DFT results

one Ta atom on free-standing monolayer 1H-TaS2 with two S vacancies, one in each face and as close as they can be | RPBE on rev-vdW-DF2 geometries (remark: the same calculation in r2SCAN+rVV10 missed its lab check) | maximum binding energy over all sites, relative to the free atom (positive = bound): 6.55 eV | transition-state energy for penetration relative to the free atom: -4.45 eV | energy of the most strongly bound site measured from the adatom state on the pristine sheet: -0.16 eV | transition-state energy of through-layer migration, adatom on the pristine layer as reference: 1.93 eV
the gas-phase reaction RuCp2 + Si(OH)(NH2)3 → Ru(OSi(NH2)3)Cp + CpH, second reactant: a molecular model of a silanol on nitride; surface modeled: silicon nitride | ωB97X-D3(BJ) | Ru–C interatomic distance for the bond that reacts in the first reactant: 2.17 Å | Mayer bond order (MBO) of the reactive Ru–C bond in the first reactant: 2.44 | first reactant's Hirshfeld charge on ruthenium: 0.30 e | H–O bond length (reacting bond, second reactant): 0.96 Å | H–O Mayer bond order in the second reactant (reacting bond): 0.94
ZB GaAs, substitutional C on the As site adjacent to an As-on-Ga antisite, charge -1, C3v symmetry | r²SCAN (remark: the cell may be too small) | mean bond length d_C–Ga from the defect C to its 3 nearest Ga atoms (64-atom host supercell, 1×1×1 k-mesh): 2.063 Å | net μ_spin: 0 μ_B
Li single atom on freestanding graphene with a V_6 hole (one C6 ring removed) edged by 6 substitutional O atoms | HSE06+rVV10 on r2SCAN+rVV10 geometries (remark: the same calculation in r2SCAN+rVV10 missed its lab check) | maximum binding energy over all sites, relative to the free atom (positive = bound): 1.82 eV | energy of the most strongly bound site measured from the adatom state on the pristine sheet: -0.50 eV
amorphous In-Ga-Zn-O (In:Ga:Zn = 4:1:1), O atom (of a hydroxyl; neighbours Ga at 1.96 Å (which has 4 O), In at 2.28 Å (5 O), In at 2.35 Å (5 O); H at 0.972 Å; 0.97 Å from the defect) at interstitial H (charge +1; as a hydroxyl; nearest metals Ga at 2.4 Å, In at 2.7 Å, In at 2.7 Å, Ga at 2.9 Å and Ga at 3.1 Å) | LAK ΔSCF on r2SCAN geometries (remark: a learned potential made the glass; without the cell's charged background, about 0.2 eV higher per unit of positive charge) | ΔE_B(O 1s) with respect to the pristine-film O average: 2.51 eV
isolated neutral Ru–Os diatomic system, lowest electronic state found, relative to the separate atoms | scalar-relativistic LDA (remark: not checked against measurements) | pair potential V(r) at r = 0.9 Å: 386.3 eV | pair potential V(r) at r = 1 Å: 228.2 eV
beta-SiC, H interstitial defect adjacent to a Si monovacancy, 3C polytype, charge -1, spin 1, about C3v symmetry, nucleus: Si with 4 C at 1.83 to 1.91 Å, 1.83 Å from the atom with the most spin, mean of 3 alike | DD-PBE0 on HSE06 geometries | integrated spin magnetization in the atom's Voronoi volume: 0.003 electrons
amorphous Al2O3 with 7.2 OH per nm², surface O atom (bonded to 2 Al; 4.9 Å below the adsorbate-free surface's top heavy atom) beside reacted W(NtBu)2(NMe2)2 (turned into C12H31N4W (with H from the slab, on O)), coverage 0.45 per nm² | r2SCAN on r2SCAN+rVV10 geometries (remark: one small patch, and a learned potential made the glass; the surface is metastable, as it has a lower form; other products may be lower) | Q_Bader of O (ground state): -1.64 e | atoms-in-molecules (AIM) charge on O with the core vacancy present and its charge counted: -0.91 e
aqueous Si(BH3⁻)(SiH3)(OH)-SiH3, before any attack on the bond shown by the dash | ωB97M-V/SMD//B3LYP-D4 (remark: continuum solvation is poor at so high a charge) | Wiberg bond order (WBO) of the silicon–silicon bond to the leaving group: 0.94 | IAO atomic charge at the Si centre: 0.69 e | leaving Si atom charge (IAO): 0.30 e | HOMO energy: -8.431 eV | energy of the lowest unoccupied molecular orbital (which may be diffuse): 0.899 eV
peroxy linkage formed by self-trapped holes (charge state +2) in an amorphous oxide of Ga and Zn in the atomic ratio 2:1, on atoms within a few Å of an O site at the top of the valence band, originally bonded to Ga at 1.86 Å, Zn at 1.88 Å, Zn at 2.00 Å, Fermi level at the conduction band minimum, against the perfect film | HSE06 (relaxed in HSE06) (remark: a learned potential made the glass; not checked against measurements, and a related check on crystals missed; one site in one model; includes a lasting rearrangement of the glass) | energy of formation for charge state +2: 4.80 eV
8-formula-unit CaTiO₃ perovskite supercell with 1 La substituted for Ca and 1 Al for Ti, one quasi-random cell, stress-free | r2SCAN+rVV10 (remark: not checked against measurements) | energy with respect to 0.875 CaTiO₃ + 0.125 LaAlO₃ in their perovskite phases: 33.3 meV per formula unit
Ag_W substitutional defect in amorphous W₃₆Si₁₄N₅₀, mean over sites | PBEsol on r2SCAN geometries (remark: not checked against measurements; a learned potential made the glass; the glass settled further at some sites) | substitutional formation energy referenced to bulk Ag and bulk W: 1.37 eV
an extra N atom in amorphous Ta36Si14N50, in one cell, at the highest saddle of the easiest endless path, with nearby atoms Ta 1.89, Ta 1.99, Ta 2.23 Å away, without zero-point energy | PBEsol on rescaled r2SCAN geometries (remark: not checked against measurements; the glass itself settled at a site, which makes this unsure; a saddle's energy may be too low, if the glass itself settled; exchange with the host's own atoms wasn't searched, and may be easier; for H in metallic glasses such barriers are mostly above the measured ones; a learned potential made the glass) | energy barrier to diffusion E_diff: 2.86 eV
bare silicon (001) surface with a 2×1 reconstruction, band of the wag of SiH2 bonded to Si (mixed with the wag of H bonded to two Si; one mode per cell) at the reacting site after the step Si2H6(g) → Si2H5* + H* (at the two atoms of one dimer (bare Si and bare Si)), 2.4 nm² cell | r2SCAN+rVV10 (remark: the product may have lower forms) | band position (harmonic approximation): 807 cm⁻¹ | harmonic wavenumber ν̃ of the deuterated analogue (D instead of H): 594 cm⁻¹
a-HfO₂ (6.7 OH/nm²), reaction [C2H5O]* + HfCl4 → Cl* + [C2H5O]HfCl3 at a full inhibitor layer of ethanol (bound by EtOH + OH* → C2H5O* + H2O; 5.9 per nm²), 1.19 nm² cell | r2SCAN+rVV10 (remark: not checked against measurements; in the adsorbed product the ligand only bridges to the surface; one patch of a glass that a learned potential made) | ΔE, separated reactants → adsorbed products: -1.24 eV
CH₂OH(ads) → CH₂(ads) + OH(ads) on Rh(111) | optB88-vdW//rev-vdW-DF2 (remark: not checked against measurements) | reaction energy relative to isolated adsorbed species, without coadsorbate interactions: -0.17 eV
amorphous In-Ga-Zn-O (In:Ga:Zn = 1:3:6), O atom (bonded to 1 Ga and 3 Zn at 1.87 to 2.25 Å), defect-free, quenched sample 3 | LAK on r2SCAN geometries (remark: such values missed their lab check; a learned potential made the glass) | nuclear quadrupole coupling constant C_Q of ¹⁷O: -4.15 MHz
gaseous FeBr(CO)2, name: bromodicarbonyliron | ωB97X-D3(BJ) (remark: a ground state's spin is unsure) | Fe–Br distance: 2.305 Å | center–ligand internuclear distance R(Fe–C): 1.945 Å | ∠Br–Fe–C: 124 degrees | bond angle ∠(C–Fe–C): 112 degrees
an isolated pair of neutral Cl and Pb atoms, lowest electronic state found, relative to the separate atoms | scalar-relativistic MP2 (remark: not checked against measurements; lacks spin-orbit coupling, which matters here) | pair potential V(r) at r = 1.6 Å: 12.10 eV | pair potential V(r) at r = 1.8 Å: 2.689 eV | pair potential V(r) at r = 2 Å: -1.547 eV | pair potential V(r) at r = 2.2 Å: -3.258 eV
amorphous oxide of In and Ga in the atomic ratio 2:1, O atom (bonded to 2 In and 1 Ga; 3.49 Å from the defect) at interstitial H (charge -1; as H on metal; nearest metals In at 1.9 Å, In at 2.0 Å, In at 2.4 Å, Ga at 2.7 Å and Ga at 3.2 Å) | r²SCAN (remark: not checked against measurements; a learned potential made the glass; usually not the lowest form at this charge; without the cell's charged background, about 0.2 eV higher per unit of positive charge; with the core hole its sign may differ) | initial-state ΔBE(O 1s) vs. the O mean in the defect-free film: -0.17 eV | initial-state chemical shift of the O 1s XPS binding energy from the same atom's defect-free value: -0.03 eV
gaseous TaF5(OH2)⁻, doublet, anion of: aquapentafluorotantalum | ωB97X-D3(BJ) | ZPVE: 0.955 eV
amorphous oxide of In and Zn in the atomic ratio 1:3, O atom (bonded to 4 Zn; 3.10 Å from the defect) at interstitial H (charge -1; as H on metal; nearest metals Zn at 1.7 Å, Zn at 1.8 Å, Zn at 2.5 Å, Zn at 2.6 Å and Zn at 3.0 Å) | r²SCAN (remark: such values missed their lab check; a learned potential made the glass; usually not the lowest form at this charge; includes a lasting rearrangement of the glass) | nuclear quadrupole coupling constant C_Q of ¹⁷O: 3.33 MHz | EFG tensor asymmetry: 0.70
the gas-phase abstraction AlH(CH3)2 + NH2 → AlH(CH2)(CH3) + NH3 | ωB97X-D3(BJ) | ΔS_rxn at 298 K and 1 bar: -5.4 J/(mol K) | ΔZPE_rxn: 7.9 kJ/mol
the gas-phase ligand exchange WF6 + BCl3 → WClF5 + BCl2F | ωB97X-D3(BJ) | ΔS_TS (298 K, 1 bar, singlet, step 2 of 2, vs. separated reactants): -157.5 J/(mol K) | ZPE contribution to ΔH‡ referenced to infinitely separated reactants (singlet channel, step 2 of 2): 4.0 kJ/mol
diamond-cubic Ge (Fd3̄m, No. 227), H interstitial defect adjacent to substitutional P, at the measured lattice, charge 0 | r²SCAN (remark: such values missed their lab check; one k-point can split like atoms by about 0.3 eV) | defect-induced change in the 2p binding energy of one germanium atom 0.8 Å from the center of the defect (initial-state model, relative to the perfect crystal): -0.48 eV | initial-state E_B(defective) − E_B(pristine) for Ge 2p, averaged over 3 atoms 2.6 Å from the defect center: -0.14 eV | initial-state E_B(defective) − E_B(pristine) for Ge 2p, averaged over 3 atoms 3.9 Å from the defect center: 0.27 eV | initial-state E_B(defective) − E_B(pristine) for Ge 2p, averaged over 3 atoms 4.1 Å from the defect center: -0.11 eV | defect-induced change in the 2p binding energy of one germanium atom 4.6 Å from the center of the defect (initial-state model, relative to the perfect crystal): 0.07 eV | initial-state E_B(defective) − E_B(pristine) for Ge 2p, averaged over 3 atoms 4.7 Å from the defect center: -0.03 eV
gas-phase formation of SiCl₃NHC(CH₃)₃ and HCl from SiCl₄ and (CH₃)₃CNH₂ by protonolysis | r2SCAN-D4//ωB97X-D3(BJ) (remark: the same calculation in ωB97M-V missed its lab check on activation energies) | activation enthalpy at 298 K relative to the separated reactants on the singlet surface: 48.0 kJ/mol
gas-phase dissociation HNEt2⁺ → NHEt + C2H5⁺, parent molecule: diethylamine | ωB97M-V//ωB97X-D3(BJ) (remark: not checked against measurements) | dissociation energy D_0: 3.49 eV
bond scission of adsorbed AlH₂ that gives AlH* and H* on ruthenium (0001) | RPBE//rev-vdW-DF2 (remark: this method puts whole depositions too far uphill) | reaction energy relative to isolated adsorbed species, without coadsorbate interactions: 0.04 eV
the gas-phase reaction MoOI4 → MoOI3 + I | a collision-limit estimate on PBE0-D3(BJ) (remark: not checked against measurements) | common logarithm of an upper bound on the high-pressure-limit rate constant in s⁻¹ at 200 °C: 7.3 | common logarithm of an upper bound on the high-pressure-limit rate constant in s⁻¹ at 300 °C: 9.0 | common logarithm of an upper bound on the high-pressure-limit rate constant in s⁻¹ at 400 °C: 10.2
bare Ru(0001) vs. amorphous Si₃N₄ (4.3 nm⁻² NH₂, 4.3 nm⁻² NH), initial uptake of bis(ethylcyclopentadienyl)ruthenium after the inhibitor thiophene (100 Pa; a layer with a one-molecule gap in each cell wherever it stays), precursor at 10 Pa | transition-state theory on r2SCAN+rVV10 (no better than guessing on published processes) (remark: this method missed its lab check on sticking probabilities; first steps on ideal surfaces, not a film's selectivity; one patch of a glass that a learned potential made; the slab has a lower form; this approach missed its lab check on selectivity; uptake on Ru(0001) may be too high; uptake on Si3N4 is rough) | log10 of the uptake rate ratio of Ru(0001) to Si₃N₄ at 150 °C: 24.2 | log10 of the uptake rate ratio of Ru(0001) to Si₃N₄ at 250 °C: 20.5 | log10 of the uptake rate ratio of Ru(0001) to Si₃N₄ at 350 °C: 17.8
silicon-doped rocksalt Al₀.₆₇Sc₀.₃₃N, dopant site fraction 6.25%, compensating cation-vacancy site fraction 2.08%, stress-free, one quasi-random Al28Sc16Si3N48 cell | HSE06 on r2SCAN+rVV10 geometries (remark: not checked against measurements) | VBM position with the wurtzite VBM as zero, anion-aligned: 0.24 eV | conduction band edge position relative to the wurtzite conduction band edge, aligned at the anions: -0.92 eV
CH₂CO adsorbed on the Pt (111) facet | rev-vdW-DF2 (remark: this method missed its lab check on binding energies) | Gibbs free energy change on adsorption (harmonic) at 200 °C and 10 Pa: -0.53 eV | Gibbs free energy change on adsorption (harmonic) at 300 °C and 10 Pa: -0.26 eV | Gibbs free energy change on adsorption (harmonic) at 400 °C and 10 Pa: 0.00 eV